formula, space group, method, result
Mg₃Ca₂Sr, "P4/mmm, #123", r2SCAN, average net Bader charge per Sr atom 1.14 e; average net Bader charge per Ca atom 1.20 e; average net Bader charge per Mg atom -1.18 e
In₅NbSc₆, "Cmmm, #65", r2SCAN, average net Bader charge per Sc atom 1.35 e; average net Bader charge per Nb atom -1.16 e; average net Bader charge per In atom -1.39 e
La₅As₄Te, "C2/m, #12", r2SCAN+rVV10, average net Bader charge per La atom 1.64 e; average net Bader charge per As atom -1.73 e; average net Bader charge per Te atom -1.31 e
SnPdRhMg, "F-43m, #216", r2SCAN, average net Bader charge per Mg atom 1.62 e; average net Bader charge per Rh atom -1.13 e; average net Bader charge per Pd atom -0.91 e; average net Bader charge per Sn atom 0.43 e
TiPaNa₂S₄, "P2/m, #10", r2SCAN, average net Bader charge per Na atom 0.86 e; average net Bader charge per Pa atom 2.12 e; average net Bader charge per Ti atom 1.54 e; average net Bader charge per S atom -1.34 e
UK₂TeO₇, "P2₁/c, #14", r2SCAN, average net Bader charge per K atom 0.88 e; average net Bader charge per U atom 3.06 e; average net Bader charge per Te atom 3.44 e; average net Bader charge per O atom -1.18 e
VTe₄O₁₂, "P1, #1", r2SCAN, average net Bader charge per V atom 2.16 e; average net Bader charge per Te atom 2.97 e; average net Bader charge per O atom -1.17 e
Mg2Co5B4, Fmmm, r2SCAN, average net Bader charge per Mg atom 1.66 e; average net Bader charge per Co atom -0.31 e; average net Bader charge per B atom -0.44 e
Nb₄TaBa₃O₁₅, "P4/mbm, #127", r2SCAN, average net Bader charge per Ba atom 1.63 e; average net Bader charge per Ta atom 3.04 e; average net Bader charge per Nb atom 2.81 e; average net Bader charge per O atom -1.28 e
Mn2FeGaO6, P1, r2SCAN+U, average net Bader charge per Mn atom 1.84 e; average net Bader charge per Fe atom 1.90 e; average net Bader charge per Ga atom 1.99 e; average net Bader charge per O atom -1.26 e
Ti₂Mg, "I4/mmm, #139", r2SCAN, average net Bader charge per Mg atom 1.16 e
In₄IrMg, "I4/mcm, #140", r2SCAN, average net Bader charge per Mg atom 1.57 e; average net Bader charge per Ir atom -1.83 e; average net Bader charge per In atom 0.07 e
C₁₉H₁₆N₂O₂S, "P-1, #2", r2SCAN+rVV10, average net Bader charge per C atom 0.20 e; average net Bader charge per H atom 0.06 e; average net Bader charge per O atom -1.18 e; average net Bader charge per N atom -1.26 e; average net Bader charge per S atom 0.20 e
SnPd₄Ba₂Ge₃, "P-4m2, #115", r2SCAN, average net Bader charge per Ba atom 1.28 e; average net Bader charge per Pd atom -0.66 e; average net Bader charge per Sn atom 0.26 e; average net Bader charge per Ge atom -0.06 e
CuKCs₂Cl₆, "Fm-3m, #225", r2SCAN+rVV10, average net Bader charge per Cs atom 0.88 e; average net Bader charge per K atom 0.84 e; average net Bader charge per Cu atom 1.18 e; average net Bader charge per Cl atom -0.63 e
LiBaCrF6, P21/c, r2SCAN+U, average net Bader charge per Li atom 0.91 e; average net Bader charge per Ba atom 1.77 e; average net Bader charge per Cr atom 2.05 e; average net Bader charge per F atom -0.79 e